Calculated properties

Ruddlesden-Popper Al2Gd2SrO7
functional: r²SCANh
max. atomic moment: 6.87 μ_B
magnetisation μ0M: 0.00 T
energy of the lowest non-ferromagnetic order relative to the ferromagnetic state: -1 meV per magnetic atom